InAlPAs [Pmc2_1]; GGA-PBEsol; cell volume per atom 24 Å³ per atom
half-Heusler HfPtGe [F-43m], +2.4% biaxial strain in the (111) plane; r²SCAN; cell volume per atom 20 Å³ per atom